- CdTlF₆ [P1̄]: r2SCAN+D3(BJ) density 5.798 g/cm³, mean distance to the nearest neighbour 2.132 Å, lattice constant a 5.286 Å, lattice constant b 5.286 Å, lattice constant c 5.942 Å, mean distance from the Cd site to its 4 nearest neighbours 2.136 Å
- Cd3In2GaSb3S3 [Cm]: DFT (r2SCAN) density 5.188 g/cm³, mean distance to the nearest neighbour 2.548 Å, lattice constant a 7.592 Å, lattice constant b 13.16 Å, lattice constant c 7.476 Å, β of the conventional cell 109.7 °
- LiOsF₆ [P312]: hybrid DFT (HSE06) density 5.146 g/cm³, mean distance to the nearest neighbour 1.907 Å, lattice constant a 4.971 Å, lattice constant c 4.692 Å, mean distance from the Os site to its 6 nearest neighbours 1.880 Å
- CaGeSe₂ [R3̄m]: DFT (r2SCAN) density 4.573 g/cm³, mean distance to the nearest neighbour 2.888 Å, mean distance from Se to its 6 nearest neighbours 2.908 Å